DFT results

Q: What does r²SCAN give for Na6CrO4(O2)2 in #14 (remark: with most of the surface rearranged)?
A: The elongation of the equilibrium shape is 1.23, the flatness of the equilibrium shape is 1.14, the mean surface energy of the equilibrium shape is 0.35 J/m² and the formation energy of a 5 nm particle is -1.506 eV per atom.

Task: estimate the r2SCAN+rVV10 result for BaLaPd2 in #59.
Answer: shear modulus 14 GPa and Young's modulus 39 GPa

Q: What does r²SCAN give for W10Ge10Si9 in Amm2?
A: The volume is 15 Å³/atom.

Task: estimate the r²SCAN result for AgTiRuO6 in #65.
Answer: magnetic moment 0.0 μB/atom

Task: estimate the r2SCAN+rVV10 result for the (0001) facet of Ga2Ge2SeS in #160.
Answer: surface energy 0.1 J/m2

Q: What does r2SCAN+rVV10 give for vanadium tetrafluoride (VF4) in #14?
A: The bulk modulus is 29 GPa.

Q: What does r²SCAN give for GaRe3N6 in #182 (elements: metals)?
A: The energy of the cheapest swap of two unlike atoms is 4.32 eV.

Q: What does an optimally tuned hybrid (PBE-based) give for TlIn5GaO9F3 in P1?
A: The tuned share of exact exchange at short range is 21.2 % and the spread of the Wannier function that it's tuned on is 1.27 Å².

Task: estimate the HSE06+D3 result for Zn4Ga7O4N7HF in #6.
Answer: calculated band gap 2.3 eV

Task: estimate the r²SCAN result for the (0001) facet of Ca2PI in #166.
Answer: surface energy 0.3 J/m2

Q: What does r²SCAN give for NaAlGeTe4 in #82?
A: The electronic permittivity by r2SCAN is 7.03.

Q: What does r²SCAN give for ZrMnAl in #63?
A: The root-mean-square Fermi velocity is 1.76 10⁵ m/s, the plasma frequency along a is 1.20 eV, the plasma frequency along b is 1.63 eV and the plasma frequency along c is 1.62 eV.

Task: estimate the r²SCAN result for RhPt in #166.
Answer: volume 15 Å³/atom

Task: estimate the r²SCAN result for Ni7Zn6Ge2 in #166.
Answer: bulk modulus 155 GPa

Task: estimate the r²SCAN result for YSc2CdN in #123.
Answer: density 5.25 g/cm³, cohesive energy 4.66 eV/atom and states at Fermi level 0.386 per eV per atom

Q: What does r2SCAN+rVV10 give for ZrTiO4 in I-4m2?
A: The density is 4.40 g/cm³, the energy above competing phases is 78 meV/atom and the cohesive energy is 7.23 eV/atom.
In the lab, ZrTiO4 (orthorhombic, Pbcn) shows a density of 5.06 g/cm³.

Q: What does r²SCAN give for the (010) facet of Co2Pd2Pt in #63?
A: The adsorption energy of O by r2SCAN is 0.04 eV.

Q: What does r²SCAN give for BaPd2Si2 in I4/mmm?
A: The volume is 22 Å³/atom.

Q: What does r²SCAN give for the (20-1) facet of Ru2Ir2Si3P in #14?
A: The work function is 5.0 eV.

Q: What does r²SCAN give for the (104) facet of NbV3Re4 in #139?
A: The surface energy is 3.5 J/m2.

Task: estimate the r2SCAN+rVV10 result for BiGaSe3 in #40.
Answer: volume 29 Å³/atom

Q: What does r²SCAN give for the (10-10) facet of ZrTaPd6 in #194?
A: The surface energy is 1.9 J/m2.

Q: What does GGA-PBEsol give for Y5Sn4 in #62?
A: The calculated band gap is 0.0 eV.

Q: What does r2SCAN+rVV10 give for Ga2Te3 in P42/n?
A: The volume is 33 Å³/atom.

Q: What does r2SCAN with the RPA's correction give for a neutral Pt vacancy in TiPt2 in #71?
A: The energy of a vacancy of Pt with the RPA's correction is 2.38 eV.

Task: estimate the r²SCAN result for the (010) facet of NiPd5 in #65.
Answer: work function 5.0 eV

Q: What does r²SCAN give for RhPt4 in #87?
A: The magnetic moment is 0.5 μB/atom.

Task: estimate the r²SCAN result for the (101) facet of Mg2VB5 in #63.
Answer: work function 4.1 eV

Task: estimate the r²SCAN result for Y8Bi7Te9 in #115.
Answer: density 7.69 g/cm³, energy above competing phases 45 meV/atom, cohesive energy 4.09 eV/atom and states at Fermi level 0.16 per eV per atom

Q: What does r2SCAN+D4 give for Hf3SbS in #129?
A: The formation energy is -0.8 eV/atom.

Task: estimate the r2SCAN+U result for the (100) facet of NiTi3O8 in #65 (on: anion).
Answer: adsorption energy of H on an anion -2.68 eV

Q: What does r2SCAN+rVV10 give for Ce2O2S in #164 (remark: the magnetic order is undecided)?
A: The largest atomic moment is 0.89 μB and the magnetisation is 0.00 T.